## zinc-blende silicon carbide, sodium incorporated on the carbon sublattice, charge +3, Na relaxed off the site, no free-carrier scattering, 1e20 defects/cm³
HSE06 (partly with r2SCAN force constants) + T-matrix and Boltzmann transport results
remark: the same calculation in r2SCAN missed its lab check on dopants that give free carriers; from a small supercell, whose images affect the defect strongly; rough, as an atom is too loosely held to be harmonic
lattice thermal conductivity at 300 K (with only the defect's mass change): 492 W/(m K)